Computed values

Formula; Space group; System; Theory; Remark; Result
a-Al2O3 with an OH site density of 7.2 sites/nm²; -; inhibitor layer of hexafluoroacetylacetone (enol) (bound by Hhfac + OH* → C5HO2F6* + H2O), supercell area of 1.11 nm²; r2SCAN+rVV10; "this method missed its lab check on layers' densities and losses; one patch of a glass that a learned potential made; the slab has a lower form"; saturation uptake per unit area, until sites run out or further molecules gain over 1.0 eV less than the first 2.7 molecules per nm²
Si28B6P4O75 glass (a borophosphosilicate with Si, B and P in the atomic proportions 14:3:2); -; reaction P-O + NH3 → P-NH2 + H-O of one molecule with one P-O bond, at the bond with the most stable TS found; r2SCAN+rVV10; "barely checked against measurements; the glass is a bond-switching model; probably about 0.2 eV too low, to judge by coupled cluster on molecules; includes the molecule's move from another atom, where it may react more easily"; ΔE‡ relative to the molecule's lowest minimum beside the bond 1.94 eV
gas-phase reaction NbCl3 → NbCl2 + Cl; -; -; PBE0-D3(BJ); -; "r(Nb-Cl), leaving ligand, reactant geometry 2.283 Å; total Mayer-Wiberg bond order to the leaving ligand 1.01; relaxed force constant of the bond that breaks 211 N/m; q_Bader(leaving ligand) in the reactant -0.58 e; electronic dissociation energy to frozen fragments 439 kJ/mol"
the gas-phase reaction CH3C(O)OH + Si(NH2)4 → NH3 + Si(NH2)3(OC(O)(CH3)); -; "second reactant: a molecular model of an amino group; surface modeled: silicon nitride"; PW6B95-D3(BJ)//ωB97X-D3(BJ); not checked against measurements; ΔH of reaction at 298 K -46.3 kJ/mol
NH3 adsorbed on Ru(0001) precovered with 1.3 dmbd per nm²; -; 1.59 nm² cell, dmbd: 2,3-dimethylbutadiene; RPBE//rev-vdW-DF2; the same calculation in rev-vdW-DF2 missed its lab check on clean surfaces; ΔE_ads (negative for stable adsorption) -0.48 eV
Mo; Im-3m; free-standing 0.46 nm thick (111) film, 5 atomic layers, 300 K, current along [10-1]; r2SCAN; "not checked against measurements; very sensitive to the Fermi level"; "conductance per unit width in the ballistic limit (Fermi energy shifted by -0.2 eV) 3.68 G₀/nm; conductance per unit width in the ballistic limit (Fermi energy shifted by -0.1 eV) 4.26 G₀/nm; conductance per unit width in the ballistic limit (Fermi energy shifted by +0.1 eV) 1.02 G₀/nm; conductance per unit width in the ballistic limit (Fermi energy shifted by +0.2 eV) 1.26 G₀/nm"
lone Co atom on a substrate-free pristine 1H-MoTe2 single layer; -; -; rev-vdW-DF2 on r2SCAN+rVV10 geometries; "not checked against measurements; a trap on the path costs more to leave"; ΔE‡ for passage through the sheet, relative to the landing site 0.71 eV
bixbyite In2O3; Ia-3; nearest-neighbor Si_In–F_O pair, q = +2, 6-fold coordinated In site, host In–O bond lengths 2.13–2.23 Å; r2SCAN; such values missed their lab check; "O 1s XPS binding energy shift from the pristine host (initial-state approximation, one atom 1.7 Å away from the defect center) 0.90 eV; O 1s XPS binding energy shift from the pristine host (initial-state approximation, one atom 1.8 Å away from the defect center) 0.93 eV; O 1s XPS binding energy shift from the pristine host (initial-state approximation, one atom 1.9 Å away from the defect center) 1.12 eV; O 1s XPS binding energy shift from the pristine host (initial-state approximation, one atom 3.1 Å away from the defect center) 0.98 eV; O 1s XPS binding energy shift from the pristine host (initial-state approximation, one atom 3.2 Å away from the defect center) 0.81 eV; O 1s XPS binding energy shift from the pristine host (initial-state approximation, one atom 3.3 Å away from the defect center) 0.07 eV"
gas-phase dissociation AlH2(AsH3)⁻ → AlH(AsH3)⁻ (rearranged) + H; -; -; ωB97M-V//ωB97X-D3(BJ); not checked against measurements; ΔE of dissociation at 0 K 1.15 eV
gas-phase reaction Hf(CH3)2Cp2 + cyclo[OSiH2OSiH2OSiH2] → Hf(OSiH2OSiH2OSiH2CH3)(CH3)Cp2; -; "second reactant: a molecular model of a siloxane ring of three Si; surface modeled: silica"; transition-state theory with Eckart tunneling on PBE0-D3(BJ)//ωB97X-D3(BJ); not checked against measurements; "log10 of the bimolecular rate constant in cm³/(molecule·s) at 100 °C (high-pressure limit) -27.9; log10 of the bimolecular rate constant in cm³/(molecule·s) at 200 °C (high-pressure limit) -25.7; log10 of the bimolecular rate constant in cm³/(molecule·s) at 300 °C (high-pressure limit) -24.2; log10 of the bimolecular rate constant in cm³/(molecule·s) at 400 °C (high-pressure limit) -23.1"
perovskite-phase SrTiO3; -; P1 film in (110) orientation, strained +0.5% along both in-plane directions; r2SCAN+rVV10; "not checked against measurements; its symmetry isn't settled"; "total-energy difference (strained minus stress-free cell) 2.7 meV per formula unit; ⟨σ∥⟩ (tension positive) 1.6 GPa"
a-Ta2O5 with an OH site density of 4.7 sites/nm²; -; reaction O-H* + Ru(chd)(CO)3 → O-Ru(CO)3(chd·H)* (Ru(chd)(CO)3 = tricarbonyl(1,3-cyclohexadiene)ruthenium), supercell area of 1.27 nm²; optB88-vdW//r2SCAN+rVV10; "r2SCAN+rVV10 missed its lab check on barriers; one patch of a glass that a learned potential made; the slab has a lower form"; "ΔE‡ (from the adsorbed state) 1.33 eV; transition-state energy referenced to the reactants at infinite separation 0.08 eV"
Cu; Fm-3m; step edge parallel to [010] between (100) terraces, average over 8-fold coordinated Cu atoms (neighbors within 3.03 Å) on the stepped (501) surface with 8.9 Å wide terraces and unreconstructed single-layer steps; PBEsol; -; "displacement Δz from the ideal bulk site along the outward normal of the vicinal surface -0.06 Å; average bond length change relative to bulk -1.1 %; occupied d-band center relative to the Fermi level -2.46 eV"
gas-phase electron-impact dissociative ionization e + SiOFBr → SiOBr⁺ + F + 2e; -; -; CCSD(T)//ωB97X-D3(BJ); not checked against measurements; thermochemical onset at 0 K 15.10 eV
the aqueous cleavage of the Si-O bond of Si(OH)F2-OSiH3 (a cluster model of SiO2) by OH⁻ with N(CH3)4⁺; -; 3 further explicit waters, etchant at 1 mol/L, its parts already together, associative path; ωB97M-V/C-PCM//B3LYP-D4; this method missed its lab check; "reactant-complex free energy at 25 °C, referenced to the free reactants -48.2 kJ/mol; G_rel of the 1st TS (Si–O formation with 2-fold H transfer, 25 °C, separated reactants as reference) -3.9 kJ/mol; ΔG(INT) vs. separated reactants (adduct, 25 °C) -72.2 kJ/mol; G(TS2) − G(separated reactants) for the Si–O bond-breaking step at 25 °C -12.8 kJ/mol; G(product complex) − G(separated reactants) at 25 °C -45.4 kJ/mol"
otherwise clean Si(001)-2×1, strained by +3.0% in its plane; -; "reaction GeH3* → GeH2* + H* (decomposition of an adsorbed fragment; the group's H moves to a surface Si atom that is two bonds from its site, and its Ge atom bonds to a surface Si atom that is bonded to its site) at the two atoms of one dimer (Si-GeH3 and Si-H), 2.51 nm² cell"; rev-vdW-DF2//r2SCAN+rVV10; "r2SCAN+rVV10 missed its lab check on barriers; a bare dimer is flat rather than buckled in some state; on this stretched face a flat dimer may be lower; the path was followed in a higher electronic state"; "reaction barrier 0.56 eV; backward reaction barrier 0.53 eV"
gaseous Mo(iPrCp)2⁺; -; quartet, cation of: bis(isopropylcyclopentadienyl)molybdenum; ωB97X-D3(BJ); -; vibrational zero-point energy 9.280 eV
gas-phase reaction TiCl3(SMe) → TiCl3 + SMe; -; -; PBE0-D3(BJ); -; "r(Ti-S), leaving ligand, reactant geometry 2.231 Å; total Mayer-Wiberg bond order to the leaving ligand 1.21; relaxed force constant of the bond that breaks 232 N/m; q_Bader(leaving ligand) in the reactant -0.34 e; electronic dissociation energy to frozen fragments 287 kJ/mol"
amorphous InGaZnO4 (a-InGaZnO4); -; "O atom (bonded to 1 Ga and 2 Zn; 2.55 Å from the defect) at interstitial H (charge -1; as H on metal; nearest metals In at 1.9 Å, Ga at 2.0 Å, Zn at 2.6 Å, Ga at 3.1 Å and Zn at 3.4 Å)"; HSE06 on r2SCAN geometries; "such values missed their lab check; a learned potential made the glass; usually not the lowest form at this charge"; ¹⁷O quadrupolar coupling constant C_Q 2.83 MHz
fcc Cu(111) / Os2Al3-type Os2Al3(110) junction; -; lower crystal first, 12:2 ratio of surface cells, max. strain 2.3%, 12° between close-packed directions of adjacent crystals; PBEsol + SOC + Landauer transport; "the same calculation in r2SCAN missed its lab check on sharp joins of pure metals; an idealized interface"; "ASR (area-specific resistance) 2.50 fΩ m²; mean electron reflectivity seen from the lower Cu 77.0 %; mean backscattering probability for electrons from the upper Os2Al3 51.4 %; area-normalized Landauer conductance 0.2564 ×10¹⁵ S/m²"
diffusion of the Si vacancy along the (113) twin boundary in C54 TiSi2; -; with a the shortest axis and c the longest; PBEsol; not checked against measurements; defect formation energy at the boundary minus that of the same defect in bulk TiSi2 -1.90 eV
chlorine substituting for oxygen in amorphous indium gallium zinc oxide (In:Ga:Zn = 3:1:1); -; n-type limit (EF at the CBM), ½Cl2 and ½O2 reservoirs, O site with pre-defect bonds to In of 2.10, 2.18, 2.23 and 2.40 Å; DD-PBE0; "a learned potential made the glass; not checked against measurements; one site in one model"; formation energy in charge state +1 1.46 eV
reaction Co(Me-amd)2* → Co(Me-amd)* + Me-amd* on Si-terminated CoSi2(111); -; Me-amd: N,N'-dimethylacetamidinate; r2SCAN+rVV10//rev-vdW-DF2; "this method puts whole depositions too far uphill; may be bound too weakly, as this method favours another spin"; reaction energy relative to isolated adsorbed species, without coadsorbate interactions -1.19 eV
a-In–Ga–Zn–O with cation ratio In:Ga:Zn = 5:1:3; -; In atom (bonded to 6 O at 2.05 to 2.56 Å), quenched structure 2, no defects; r2SCAN; "such values missed their lab check, which had only other elements; a learned potential made the glass"; "¹¹⁵In C_Q -195 MHz; quadrupolar asymmetry 0.41"